Task: estimate the LDA result for HfTiV4H8 (I-4) (remark: doubtful: it includes the strain energy of another functional's geometry).
Answer: E_mix (ref. HfV2H4 and TiV2H4, both I41/a) 1.396 meV/atom

Task: estimate the rev-vdW-DF2 result for a 2D sheet of PbO-type FeTe (1-layer).
Answer: calculated VBM–CBM gap 0.00 eV

Task: estimate the PBE result for the HgGeSb2(11-20) surface (R3m) (slab thickness = 9.0 Å) (remark: doubtful).
Answer: WF 4.39 eV

Task: estimate the r2SCAN+D3(BJ) result for AlIn2GaN4 (P-42m).
Answer: aggregate shear-wave velocity V_S 3.640 km/s and Debye temperature derived from elastic moduli 514.8 K

Q: What does PBE give for Ga5P2As2Sb (R3m)?
A: The c44 is 34.22 GPa, the ν_H is 0.380, the estimated Vickers hardness (empirical correlation) is 2.398 GPa, the longitudinal wave velocity of the polycrystalline aggregate is 4.147 km/s, the aggregate shear-wave velocity V_S is 1.825 km/s and the Debye temperature derived from elastic moduli is 213.4 K.

Task: estimate the r2SCAN result for the Si2GeSn(11-20) surface (P3m1) (d_slab = 6.2 Å, hydrogen termination).
Answer: distance between the slab's top and bottom atomic planes, not counting H 4.213 Å and shortest distance between non-H atoms 2.397 Å

Q: What does HSEsol give for alpha-quartz GeO2 (P3121)?
A: The calculated VBM–CBM gap is 4.84 eV.
In experiments on it, the band gap is 6.6 eV (hexagonal, quartz type).

Q: What does Stillinger-Weber (force field) give for ZnCd3S2Se2 (Pm)?
A: The volume is 24.9 Å³/atom.

Task: estimate the PBE result for the Zr2SnSiO8(100) surface (I-4m2) (slab thickness = 6.8 Å).
Answer: ionization potential 7.17 eV

Task: estimate the PBE result for the (11-20) facet of cadmium mercury telluride (CdHgTe2) (P3m1) (slab thickness = 9.4 Å).
Answer: calculated smallest valence-to-conduction band gap at the same k-point 1.139 eV

Task: estimate the PBEsol+U result for TiGeSi2O8 (C2).
Answer: volume 14.2 Å³/atom

Task: estimate the r2SCAN+rVV10 result for Co substituting for Cu in CuAu-ordered CuInS2 (P-4m2) (1 in 8).
Answer: total magnetic moment per cell 2.074 μB and maximum local spin moment 1.791 μB